Simulation summary

hexagonal NiPtAl (P-62m) by DFT-r2SCAN → compression modulus 209 GPa